Computed values

hydroxylated (001) face of anatase-phase TiO2 bearing 4.7 terminal OH groups per square nanometer, surface Ti atom (bonded to 6 O; 1.6 Å below the adsorbate-free surface's top heavy atom) beside reacted MeSO3H (split into CH3O3S (on Ti) and H (on O)), 0.78 nm⁻² coverage
functional: PBEsol ΔSCF on r2SCAN+rVV10 geometries
remark: its lab check passed, but had no case like this; the real surface's full reconstruction is left out; other products may be lower; less sure for a transition metal in a compound
ΔBE(Ti 2p3/2) vs. the substrate peak: -0.15 eV

bare, unpassivated (100) TiN, surface Ti atom (bonded to 5 N, and to Si of the adsorbate; 0.1 Å below the adsorbate-free surface's top heavy atom; one of 2 alike) beside the adsorbed product of the step Si2Cl6 → SiCl3* + SiCl3* (SiCl3 = trichlorosilyl), 0.86 nm⁻² coverage
functional: PBEsol ΔSCF on r2SCAN+rVV10 geometries
remark: its lab check passed, but had no case like this; the product may have lower forms
ΔBE(Ti 2p3/2) vs. the substrate peak: -0.03 eV